Calculated properties

Ba₃Ga₂Al₃ [P6₃/mmc]; DFT-r2SCAN; phonon-limited resistivity at 300 K along the best direction in r2SCAN, with any correction for spin-orbit coupling 84.28 μΩ cm
TiTaC₂ [I4₁/amd]; DFT-r2SCAN; shear modulus 225 GPa; Young's modulus 542 GPa
SrPd₂Sn₂ [P2₁/m]; DFT-r2SCAN; net magnetic moment 0.00 μB per atom
ZnIn2SnO6 [R3]; r²SCAN+rVV10; volume 11.9 Å³ per atom
TiW₂Si₆ [C222]; DFT-r2SCAN; density 7.98 g/cm³; energy above competing phases 30 meV/atom; cohesive energy 5.76 eV/atom; states at Fermi level 0.32 per eV per atom
Zr₃SnO₈(101) [Fmm2]; r²SCAN+rVV10; surface energy 1.46 J/m²
Ba(BF₄)₂ [C2/m]; DFT-r2SCAN; density 3.73 g/cm³; energy above competing phases -87 meV/atom; cohesive energy 5.45 eV/atom
Sr₆Nb₂O₁₁(011) [P1]; DFT-r2SCAN; surface energy 1.02 J/m²
LiScVO₄ [Imma], temperature: 300, mass of: Li, mass: 60.0; Boltzmann equation in r²SCAN, with Li's mass set to 60 (remark: without scattering by spins); mean lattice thermal conductivity at 300 K by the Boltzmann equation in r2SCAN, with one element's mass changed 4.93 W/(m K); lattice thermal conductivity in its best direction at 300 K by the Boltzmann equation in r2SCAN, with one element's mass changed 5.28 W/(m K); lattice thermal conductivity in its worst direction at 300 K by the Boltzmann equation in r2SCAN, with one element's mass changed 4.48 W/(m K); ratio of the best direction's lattice thermal conductivity to the worst's at 300 K by the Boltzmann equation in r2SCAN, with one element's mass changed 1.18; mean lattice thermal conductivity with one isotope of each element at 300 K by the Boltzmann equation in r2SCAN, with one element's mass changed 5.04 W/(m K); lattice thermal conductivity along a at 300 K by the Boltzmann equation in r2SCAN, with one element's mass changed 5.28 W/(m K)
Zr₃Fe₂Si₃ [Cmcm]; DFT-r2SCAN (remark: the magnetic order is undecided); largest atomic moment 2.05 μB; magnetisation 0.00 T; size of the spin polarisation at Fermi level 0.00 %; lead of parallel spins over the best other order -2 meV per magnetic atom
ZrTiTe4 [P2/m]; the Boltzmann equation for a metal (on r²SCAN's electron-phonon coupling, with PBEsol's spin-orbit correction); Drude lifetime of the electrons at 300 K in r2SCAN, with any correction for spin-orbit coupling 8.9 fs; ratio of the highest to the lowest resistivity by direction 7.73; phonon-limited resistivity at 300 K along the best direction 129.09 μΩ cm
Ho₂Cr₂C₃ [C2/m]; DFT-r2SCAN; shear modulus 80 GPa; Young's modulus 207 GPa